{"formula": "TaNi3", "sg": "Pmmn", "xc": "DFT-PBEsol", "formation energy [eV per atom]": -0.38}
{"formula": "ZnCaP", "sg": "No. 12", "xc": "BLYP+D3(BJ)", "formation energy [eV per atom]": -0.94}